Compound, Functional, Conduction-band effective mass [m₀]
alpha-NaAlO2, GGA-PBEsol, 0.38